Simulation summary

The etch step (*Si)GeCl3 + *Ge-Cl → *Si + *Ge + GeCl4(g) (GeCl4 leaving, with a neighbour's Cl; once the site has reacted with 2 Cl2) on (2×1)-reconstructed Si0.5Ge0.5(100) surface with each dimer atom terminated by one chlorine atom (at the Ge that starts bonded to Cl at 2.18, Cl at 2.18, Cl at 2.19, Cl at 2.78 and Si at 2.53 Å, whose 2.53 Å bond breaks, 1.22 nm² cell) was studied in r2SCAN+rVV10 (remark: includes the strain of a crowded layer; may include the relief of strain in an etched pit; one random arrangement of the alloy), where its zero-point correction to the reaction energy (to the separated products) equals -0.05 eV. wurtzite-structure GaN containing 12.5 at.% magnesium and 12.5 at.% tin relative to total cations (stress-free, one quasi-random Ga36Mg6Sn6N48 cell) was studied in r2SCAN+rVV10 (remark: not checked against measurements), where its longitudinal sound speed along c at open circuit equals 7.62 km/s. La incorporated on the Zr sublattice neighboring N incorporated on the O sublattice in HZO (HfZrO4) [Pc] (polar orthorhombic phase, Hf and Zr in alternate (001) planes, charge 0, on the O site with 2 Zr at 2.04 to 2.16 Å and 1 Hf at 2.13 Å, atom: O with 2 Hf at 2.10 to 2.20 Å, 1 Zr at 2.18 Å and 1 La at 2.49 Å, 2.5 Å from the defect) was studied in r2SCAN, where its Bader charge of O (ground state) equals -1.34 e and its change in the Bader charge of O (from the perfect crystal) equals 0.00 e. Within PBEsol, the band of the antisymmetric deformation of SiH3 bonded to Si (2 modes per cell) at the reacting site after the step Si2H6(g) → SiH3* + SiH3* (at the two atoms of one dimer (bare Si and bare C)) on Si(001)-2×1 with all other surface sites capped by H (2.4 nm² cell) (remark: the product may have lower forms) is found to have a harmonic wavenumber (intensity-weighted mean) of 880 cm-1. gaseous Se(iPr) (name: isopropylselenium) was studied in G0W0@ωB97X-D3(BJ)//ωB97X-D3(BJ) (remark: not checked against measurements), where its binding energy of occupied level 7 (counted from the highest, with levels of like energy grouped) equals 14.2 eV, its binding energy of occupied level 8 (counted from the highest, with levels of like energy grouped) equals 14.7 eV, its binding energy of occupied level 9 (counted from the highest, with levels of like energy grouped) equals 15.3 eV, its binding energy of occupied level 10 (counted from the highest, with levels of like energy grouped) equals 16.0 eV, its binding energy of occupied level 11 (counted from the highest, with levels of like energy grouped) equals 18.9 eV and its binding energy of occupied level 12 (counted from the highest, with levels of like energy grouped) equals 21.1 eV. NH2 adsorbed at the bare WC(0001) surface terminated by W atoms (coverage 1.14 per nm², intact) was studied in rev-vdW-DF2 (remark: the same calculation in r2SCAN+rVV10 missed its lab check; at best metastable, as a reacted form is lower in r2SCAN+rVV10), where its adsorption energy (negative if bound) equals -3.95 eV. the neutral complex [Pt(NH3)(OH)4(H2O)] in water (octahedral, singlet) was studied in B3LYP-D4/C-PCM with no outer waters, where its bond length from Pt to ammonia equals 2.071 Å, its shortest bond length from Pt to hydroxide equals 1.966 Å, its longest bond length from Pt to hydroxide equals 2.018 Å and its bond length from Pt to water equals 2.111 Å. Within PBEsol on r2SCAN geometries, dissolved K in scandium trialuminide (Al3Sc) [Pm-3m] (rich limits set by the pure elements or spontaneous vacancies, ignoring other compounds) (remark: the same calculation in r2SCAN missed its lab check) is found to have an equilibrium activation energy of diffusion by Al vacancies, from its most stable site (Al-rich) of 4.53 eV and an equilibrium activation energy of diffusion by Al vacancies, from its most stable site (Sc-rich) of 1.74 eV.